AgPt8 [No. 139]; optPBE-vdW; theoretical band gap 0.00 eV
AlAgMg2Se4 [No. 121]; MACE-MPA-0+D3(BJ) (machine-learned potential); volume 25.1 Å³/atom